We ran r2SCAN+U on the (110) surface of Fe2O(SO4)2 (C2/m) (ending in half a plane of O over O, S, half a plane of O and Fe) and found that its E_surf is 0.53 J/m2.
We ran DFT-r2SCAN on orthorhombic ZrNiSi (001) (#62) (terminated by Zr over Si) and found that its E_surf is 2.65 J/m2.
When monoclinic La4Pd10In21 (20-1) (#12) (terminated by In over In and La) is calculated with DFT-r2SCAN, the E_surf is 1.01 J/m2.
We ran DFT-r2SCAN on hexagonal Zr2N2Se (10-10) (#194) (terminated by half a layer of Se over ZrN) and found that its E_surf is 1.11 J/m2.
When the (001) surface of Sr2IrO4 (I41/acd) (ending in O over Sr) is calculated with DFT-r2SCAN, the E_surf is 0.68 J/m2.
When cation-ordered rock-salt lithium orthoniobate (100) (terminated by Li3O3 over NbO) is calculated with DFT-r2SCAN, the E_surf is 0.70 J/m2.
When the (001) face of monoclinic ZnWO4 (zinc tungstate) (#14) (terminated by O over O and ZnW) is calculated with DFT-r2SCAN, the E_surf is 0.85 J/m2.
We ran DFT-r2SCAN on monoclinic AlV3O9 (100) (#15) (terminated by half a layer of Al over O) and found that its E_surf is 0.69 J/m2.
When the (001) surface of Ba3Al4O9 (P-1) (ending in AlO over 2 O) is calculated with DFT-r2SCAN, the E_surf is 1.01 J/m2.
We ran r2SCAN+U on the (01-12) surface of NiPtF6 (R-3) (ending in half a plane of F over 2 F and NiPt) and found that its E_surf is 0.51 J/m2.
When monoclinic Ca2Bi2O2S3 (20-1) (#12) (terminated by S over Bi) is calculated with DFT-r2SCAN, the E_surf is 0.27 J/m2.
We ran DFT-r2SCAN on the (110) surface of LaRuBN (P4/nmm) (ending in half a plane of Ru over LaBN) and found that its E_surf is 1.25 J/m2.
We ran r2SCAN+rVV10 on triclinic C12H12Br2N2Zn (01-2) (#2) (terminated by Br over H) and found that its E_surf is 0.13 J/m2.
When tetragonal ordered InSb0.5P0.5 (110) (#122) (terminated by In over SbP) is calculated with r2SCAN+rVV10, the E_surf is 0.67 J/m2.
We ran DFT-r2SCAN on tetragonal Pt5GaP (101) (#123) (terminated by half a layer of Pt over Pt and Pt) and found that its E_surf is 1.67 J/m2.
We ran DFT-r2SCAN on monoclinic Ba2Ni5Ge4 (100) (#12) (terminated by Ba over Ni) and found that its E_surf is 1.07 J/m2.
When monoclinic Y5Rh2O12 (11-2) (#12) (terminated by O over RhO4) is calculated with DFT-r2SCAN, the E_surf is 1.04 J/m2.
When tetragonal Fe2AuAl3 (100) (#123) (terminated by half a layer of Al over Fe2Au) is calculated with DFT-r2SCAN, the E_surf is 1.74 J/m2.
When triclinic EuGeS3 (001) (#2) (terminated by 3 S over Eu) is calculated with r2SCAN+rVV10, the E_surf is 0.38 J/m2.
We ran r2SCAN+rVV10 on trigonal SrCa2Bi2 (0001) (#164) (terminated by Ca over Bi) and found that its E_surf is 0.56 J/m2.
When ThCr2Si2-type CeIr2Si2 (001) (terminated by half a layer of Ce over Si) is calculated with DFT-r2SCAN, the E_surf is 1.59 J/m2.
We ran DFT-r2SCAN on orthorhombic NbPtSi (100) (#62) (terminated by Nb over Pt) and found that its E_surf is 2.44 J/m2.
When the (103) surface of CuGaAl4Se8 (P-42m) (ending in half a plane of CuGa over 2 Se) is calculated with DFT-r2SCAN, the E_surf is 0.61 J/m2.
When the (001) surface of TeSe (I4/mmm) (ending in Se over Te) is calculated with r2SCAN+rVV10, the E_surf is 0.26 J/m2.
We ran DFT-r2SCAN on hexagonal Ba3YIr2O9 (10-10) (#194) (terminated by half a layer of Ba2Y2 over O) and found that its E_surf is 1.29 J/m2.
When tetragonal Ba2TaO4 (001) (#139) (terminated by BaO over TaO2) is calculated with DFT-r2SCAN, the E_surf is 0.39 J/m2.
We ran DFT-r2SCAN on hexagonal Na6CoSe4 (11-20) (#186) (terminated by Na (out of NaSe) over Se (out of NaSe) and Na) and found that its E_surf is 0.37 J/m2.
When tetragonal Sr3AlHO4 (112) (#140) (terminated by half a layer of Sr4O2 over 2 O) is calculated with DFT-r2SCAN, the E_surf is 0.97 J/m2.
We ran DFT-r2SCAN on orthorhombic YMnGe (100) (#62) (terminated by Y over Mn) and found that its E_surf is 1.53 J/m2.
When the (100) face of tetragonal CaMoO4 (calcium molybdate) (#141) (terminated by O over CaMoO2) is calculated with DFT-r2SCAN, the E_surf is 0.40 J/m2.
When monoclinic YNi2B2 (310) (#15) (terminated by NiB2 over Y) is calculated with DFT-r2SCAN, the E_surf is 2.16 J/m2.
When cubic ScFe4Al (110) (#216) (terminated by half a layer of Fe over ScFe2Al) is calculated with DFT-r2SCAN, the E_surf is 1.98 J/m2.